Calculated properties

TiN(111) with a full NH adlayer extending the nitrogen sublattice, Mg atom (in C5H5Mg; bonded to 5 C, and to 3 N of the surface) of the adsorbed product of the step N-H* + MgCp2 → N-Mg(C5H5)* + CpH, coverage 1.08 per nm² by r2SCAN+rVV10 (remark: an idealized termination; the product may have lower forms) → shortest bond length Mg-C 2.37 Å, longest bond length Mg-C 2.41 Å, shortest bond length Mg-N (to the surface) 2.07 Å, longest bond length Mg-N (to the surface) 2.18 Å, height above the adsorbate-free surface's top heavy atom 1.3 Å